First-principles data

According to r2SCAN+SOC, Bi$_{2}$Pt$_{2}$Pd in R$\bar{3}$m, #166 ((0001)-plane biaxial strain: +2%, cell clamped out of plane) has a density of states N(E) averaged over approximately E$_{F}$ ± 0.2 eV of 0.470 states/eV per atom, a strain energy of 13.09 meV per atom and an average in-plane normal stress (+ tensile, − compressive) of 4.650 GPa.
According to DFT-r2SCAN, Ga$_{2}$V$_{2}$Y in I4/mmm, #139 (under 15 GPa pressure) has a density of states N(E) averaged over approximately E$_{F}$ ± 0.2 eV of 0.832 states/eV per atom.
At the DFT-HSE06 level, AgRh$_{2}$Ru$_{3}$ in P3m1, #156 shows a density of states N(E) averaged over approximately E$_{F}$ ± 0.2 eV of 0.781 states/eV per atom.
According to DFT-r2SCAN, InCuNi$_{2}$ in P4/mmm, #123 (lattice parameters set to Pd$_{2}$CuIn values) has a product of resistivity and electron mean free path, averaged over directions of 17.97 10⁻¹⁶ Ω m², an in-plane ρλ product of 23.63 10⁻¹⁶ Ω m² and a c-axis resistivity scaling figure of merit (ρ$_{0λ}$) of 12.15 10⁻¹⁶ Ω m².